Calculated properties

1. CuSbTe (P2₁3, No. 198), chlorine atom occupying a tellurium lattice site (Cl(Te)), substitution level 1/8: DFT (r2SCAN) lattice constant a 6.546 Å, mean distance from the doped site to its 4 nearest neighbours 2.851 Å, change in volume per atom -0.206 %
2. Mg2ZrTiO6 (P4mm): DFT (r2SCAN) lattice constant a 3.813 Å, lattice constant c 10.40 Å
3. Pb₃Sn₂S₄Se (I4mm, No. 107): hybrid DFT (HSE06) lattice constant a 4.207 Å, lattice constant c 30.13 Å, density 6.640 g/cm³, mean distance to the nearest neighbour 2.797 Å, shortest distance between two atoms 2.667 Å
4. phi-AgIn₂: DFT (r2SCAN) lattice constant a 6.832 Å, lattice constant c 5.791 Å; vs lab value: a = 6.883, c = 5.615 Å (CuAl2 type)